alpha-Al2O3 [R-3c], Mo at an interstitial site (Mo_i), ground-state structure at each charge state q | DD-r2SCAN (remark: not checked against measurements) | relaxation volume (charge +2, Fermi level at the valence band top) 18.9 Å³ | relaxation volume (charge +2, Fermi level at the conduction band bottom) 35.0 Å³
Cl2(ads) on bare monoclinic-phase HfO2(-111), coverage 0.76 × 10¹⁴ cm⁻², molecular state | r2SCAN+rVV10 (remark: at best metastable, as a reacted form is lower in r2SCAN+rVV10) | net Bader charge on the adsorbate -0.11 e | vacuum level shift on adsorption -0.07 eV
a-Ta2O5 with a surface OH coverage of 4.7 per nm², reaction [C4H9S]* + HfCl4 → Cl* + [C4H9S]HfCl3 at a full inhibitor layer of butanethiol (bound by BuSH + OH* → C4H9S* + H2O; 3.1 per nm²), in-plane cell area 1.27 nm², pressure of the gas 10 Pa | transition-state theory on HSE06-D3(BJ)//r2SCAN+rVV10 (remark: not checked against measurements; a lower path may exist; from a constrained structure, not a true saddle; in the adsorbed product the ligand only bridges to the surface; one patch of a glass that a learned potential made; the product can fall back, so it assumes a further step that takes 1 s; the products lie above the transition state; the slab has a lower form; the top may be a constrained point on the way into the layer; with estimated vibrations) | log10 of the net rate per site in s⁻¹, ignoring competing reactions (150 °C) -6.5 | log10 of the net rate per site in s⁻¹, ignoring competing reactions (250 °C) -4.4 | log10 of the net rate per site in s⁻¹, ignoring competing reactions (350 °C) -0.9
amorphous oxide of Ga and Zn in the atomic ratio 2:1, Ga atom (bonded to 4 O; 3.29 Å from the defect) at an O vacancy holding one H (charge -1; as H on metal; the missing O was bonded to 3 Ga; nearest metals Ga at 1.4 Å, Ga at 1.6 Å, Ga at 2.2 Å, Ga at 3.4 Å and Zn at 3.4 Å) | r2SCAN (remark: such values missed their lab check; a learned potential made the glass; metals trap two of the electrons, and in HSE06 such forms are almost never as stable as charge +1) | quadrupole coupling C_Q of ⁷¹Ga -12.4 MHz | field-gradient asymmetry η 0.80
antipolar orthorhombic Pbca ZrO2 with cation fractions of 12.5% gadolinium and 12.5% tantalum, no applied stress, one SQS realization with cell contents Zr24Gd4Ta4O64 | HSE06 on r2SCAN+rVV10 geometries (remark: not checked against measurements; 4f levels left out) | calculated band gap (counting any defect levels) 5.01 eV
As on S's site in free-standing monolayer 1T-PtS2 | HSE06 (remark: such sites, shapes and spins missed their lab check) | net spin moment (charge -1) 0.0 μB | distance from the As atom to its nearest neighbour, Pt (charge -1) 2.47 Å | Bader charge of the As atom (charge -1) 0.41 e
Hf0.5Zr0.5O2 in the polar orthorhombic Pca2_1 structure with Al replacing 6.25% of the cations and O vacancies on 1.56% (compensating) and 1.56% (uncompensated) of the O sites, stress-free, one Hf15Zr15Al2O62 SQS, homogeneous ferroelectric reversal, oxygen shifting across the cation planes via the Pbcm phase | HSE06 on r2SCAN+rVV10 geometries | calculated band gap (at the transition state) 1.91 eV
P42/nmc tetragonal Hf0.5Zr0.5O2 containing 6.25% silicon on the metal sites, epitaxial constraint: polar phase (001), biaxial strain -3%, orientation of lowest energy for this phase, 1 SQS, Hf15Zr15Si2O64 | r2SCAN+rVV10 (remark: the tetragonal cell is distorted, and is tetragonal only on average) | effective coordination number of O 3.0 | mean bond length of O 2.061 Å
added carbon atom in amorphous Ta2N, mean across simulation boxes, uncorrected for zero-point motion | r2SCAN (remark: not checked against measurements; a learned potential made the glass) | solution energy at the most stable site (per atom, from diamond) -1.29 eV
Cu(dmap)2 adsorbed on Cu(111), dmap: 1-dimethylamino-2-propoxide | rev-vdW-DF2 (remark: this method missed its lab check) | adsorption energy (negative if bound) -2.25 eV | formation energy (against Cu(s), CH4(g), H2O(g), NH3(g) and H2(g)) 8.28 eV
YF3 (010) surface, reaction Y(NMe2)2* + F* + HNMe2(g) → Y(NMe2)3* + HF(g) at a top Y atom (originally bonded to 8 F), 1.66 nm^2 surface supercell | ωB97M-V//r2SCAN+rVV10 (remark: not checked against measurements; a state may be metastable) | reaction energy of the ligand's uptake 3.45 eV
monoclinic InGaZnO4 [P2/m], N dopant on an O site (NO), ordered cation arrangement, O site bonded to 2 Ga and 2 Zn at 1.99 Å on average, net magnetization 2 μB (q = +3), 1 μB (q = +2) | DD-r2SCAN (remark: one charge is never the lowest (negative U); the spin is unsure; an unsure charge correction) | transition level above valence band (+3/+2) 1.66 eV | transition level below conduction band (+3/+2) 2.43 eV
fourth intermediate in the aqueous cleavage of the Si-N bond of Si(NH2)2(OH)-NHSiH3 (a cluster model of silicon nitride) by water (helped by NH3), 3 further explicit waters, etchant at 1 mol/L, associative path; at this point: adduct | B3LYP-D4/C-PCM | Si-N distance (bond to the leaving group) 2.056 Å
gaseous ZrCl4(AsH3), name: (arsine)tetrachlorozirconium | ωB97M-V//ωB97X-D3(BJ) (remark: not checked against measurements) | vertical ionization energy 10.43 eV | adiabatic ionization energy 9.55 eV | vertical electron affinity 1.16 eV | adiabatic electron affinity 1.64 eV | anion vertical detachment energy 2.04 eV
CH3OH* → CH2OH* + H* on Pt(111) | RPBE//rev-vdW-DF2 | activation barrier from the adsorbed reactant 0.71 eV | energy of the transition state relative to the gas-phase reactant 0.77 eV
ionizing collision of an electron with a free CH3CHF molecule producing CH3CF + H⁺ + 2e, parent molecule: 1-fluoroethyl radical | r2SCAN-D4//ωB97X-D3(BJ) (remark: not checked against measurements) | thermochemical threshold energy at 0 K 17.61 eV
reaction tmm* → CH2C(CH)CH2* + H* on Si-terminated tetragonal WSi2(112), tmm: trimethylenemethane | RPBE//rev-vdW-DF2 | activation barrier from the adsorbed reactant 1.46 eV
rhombohedral Y3Pd2 [R-3], r²SCAN geometry | r2SCAN+SOC + Boltzmann transport with a constant mean free path (remark: not checked against measurements; a lower, magnetic state may exist) | transverse orbital magnetoresistance Δρ/ρ (averaged over three axes, with field times mean free path at 100 T nm) 4.5 % | transverse orbital magnetoresistance Δρ/ρ (averaged over three axes, with field times mean free path at 1000 T nm) 100 % | longitudinal orbital magnetoresistance Δρ/ρ (averaged over three axes, with field times mean free path at 100 T nm) 2.6 % | longitudinal orbital magnetoresistance Δρ/ρ (averaged over three axes, with field times mean free path at 1000 T nm) 46 %
Rh substituting for one Si atom at a depth of 0.6 Å in Si-terminated C54 TiSi2(111), axis convention a < b < c, Rh relaxes away from the substitutional site | BEEF-vdW on rescaled rev-vdW-DF2 geometries (remark: the same calculation in rev-vdW-DF2 missed its lab check on pure metals; the clean surface is partly reconstructed; metastable, as a structure with a displaced host atom lies lower) | substitution energy (Rh taken from solid Rh, Si returned to solid Si) 0.54 eV | segregation energy (from the like site 4.4 Å deep, negative if this site is favored) 0.01 eV
Si at the coincidence interface of Rh(111) with two sheets of graphene, 1 solute per 0.81 nm², 13:16 surface-cell coincidence, twist 13.9°, graphene strain -1.6% and -1.6% | RPBE+D4 (remark: not checked against measurements; an idealized interface, with no sites tried inside the graphene) | segregation energy from a substitutional site in bulk Rh (negative if bound) (most stable site) -0.51 eV
amorphous oxide of In and Ga in the atomic ratio 1:1, O atom (neighbours In at 2.09 Å (which has 5 O), In at 2.09 Å (5 O), In at 2.15 Å (6 O); 2.42 Å from the defect) at an O vacancy (charge +2; the missing O was bonded to 3 In and 1 Ga; nearest metals Ga at 2.0 Å, In at 2.3 Å, In at 2.5 Å, In at 2.7 Å and In at 3.3 Å) | r2SCAN with half a core hole (remark: such values missed their lab check; a learned potential made the glass) | shift of the onset of the O K-edge absorption (relative to the same atom without the defect) -0.23 eV | shift of the centroid of the O K-edge absorption (relative to the same atom without the defect) -0.26 eV
Mo6 cluster on Ir(111), best structure from the search, no reaction with the substrate | r2SCAN+rVV10 (remark: this method missed its lab check) | binding energy per atom against isolated adatoms (positive if bound) 0.33 eV | energy to detach one atom as an isolated adatom 0.28 eV | energy per atom relative to the bulk metal 0.82 eV | binding energy per atom against free atoms (positive if bound) 5.16 eV | energy to split into adsorbed clusters of 3 and 3 atoms 0.09 eV
gas-phase reaction Cu(acac)(PMe3) → Cu(acac) + PMe3, acac: acetylacetonato | PBE0-D3(BJ) (remark: this method missed its lab check) | bond dissociation enthalpy at 298 K 177.7 kJ/mol | reaction entropy at 298 K and 1 bar 146 J/(mol K)
second transition state in the aqueous cleavage of the Si-Si bond of SiH(SiH3)2-SiH3 (a cluster model of silicon) by OH⁻ with N(CH3)4⁺, 3 further explicit waters, etchant at 1 mol/L, its parts already together, associative path; at this point: Si-Si breaks | B3LYP-D4/C-PCM | Si-Si distance (bond to the leaving group) 3.038 Å | magnitude of the imaginary frequency 51 cm-1
gas-phase reaction SiF4(OH2) → SiF4 + H2O | r2SCAN-D4//PBE0-D3(BJ) (remark: not checked against measurements; a ligand is only loosely held) | bond dissociation enthalpy at 298 K 14.3 kJ/mol
one magnesium atom incorporated on the rhodium sublattice of RhAl at 4.3 Å below the Al/Rh-terminated (110) face | rev-vdW-DF2 (remark: this method missed its lab check on pure metals) | substitution energy (Mg taken from solid Mg, Rh returned to solid Rh) 2.70 eV
β-Si3N4, O–vacancy defect pair (ON–VN), ground-state structure at each charge state q | HSE06 (remark: the supercell may bias an open shell's anisotropy; not checked against measurements) | change in formation energy at a hydrostatic volume change of -1.5% (charge -1, Fermi level at the valence band top) -3 meV | change in formation energy at a hydrostatic volume change of +1.5% (charge -1, Fermi level at the valence band top) -15 meV | change in formation energy at -2% biaxial strain in the (001) plane (charge -1, Fermi level at the valence band top) -356 meV | change in formation energy at +2% biaxial strain in the (001) plane (charge -1, Fermi level at the valence band top) 213 meV | change in formation energy at -1% strain under uniaxial stress along [100] in the most favourable orientation (charge -1, Fermi level at the valence band top) -132 meV | change in formation energy at +1% strain under uniaxial stress along [100] in the most favourable orientation (charge -1, Fermi level at the valence band top) -20 meV
niobium-doped R3m InGaZnO4 with a dopant concentration of 1.4×10²¹ cm⁻³ (11.1% of the gallium sites), gallium and zinc occupying different crystal layers, neutral dopant superlattice, r2SCAN cell parameters of the undoped host, site symmetry m (Cs), SOC excluded | TASK on r2SCAN geometries (remark: not checked against measurements; another form is close in energy, and other methods may prefer it) | Fermi level above the conduction band edge (undoped host with as many electrons in rigid bands) 1.249 eV | density of states at the Fermi level (undoped host with as many electrons in rigid bands) 2.1e+21 per eV per cm³
the reaction SiI3OC(CH3)(CHC(CH3)(O))* → acac* + SiI3* on Si-terminated PtSi(011) (axes b < a < c), acac: acetylacetonate | RPBE//rev-vdW-DF2 (remark: a lower, chelated state may have been missed; only an estimate, as no saddle converged) | activation barrier from the adsorbed reactant 0.95 eV
amorphous Ga-Zn oxide (Ga:Zn = 1:1), O atom (neighbours Ga at 1.90 Å (which has 4 O), Ga at 1.92 Å (4 O), Ga at 2.12 Å (4 O), Zn at 2.38 Å (5 O); 1.84 Å from the defect) at an O vacancy (charge +1; the missing O was bonded to 1 Ga and 2 Zn; nearest metals Ga at 1.6 Å, Zn at 1.6 Å, Zn at 2.5 Å, Ga at 3.3 Å and Ga at 3.3 Å) | r2SCAN (remark: not checked against measurements; a learned potential made the glass; this form is never the stable one in HSE06) | isotropic ¹⁷O hyperfine coupling -98.0 MHz | principal ¹⁷O hyperfine value (smallest in size) -83.0 MHz | principal ¹⁷O hyperfine value (middle in size) -83.0 MHz | principal ¹⁷O hyperfine value (largest in size) -128 MHz
a-InGaZnO (In:Ga:Zn = 1:2:1), O atom (bonded to 1 Ga and 2 Zn at 1.85 to 1.97 Å), melt-quench model no. 3, without defects | HSE06 on r2SCAN geometries (remark: such values missed their lab check; a learned potential made the glass) | quadrupole coupling C_Q of ¹⁷O 5.30 MHz
a Si dangling bond (backed by two N and one O) near the interface of Si4O5N2 on Si(001), 4.1 Å into the amorphous Si4O5N2 from interface 1, total charge 0, reaction: Si-F + H2O → Si-OH + HF | RPBE (remark: one path at one site in one model; an end point may not be fully relaxed; the path dips below its end; the products have a lower arrangement; not checked against measurements) | energy of the final state relative to the neutral passivated site alone and H2O in the gas 1.18 eV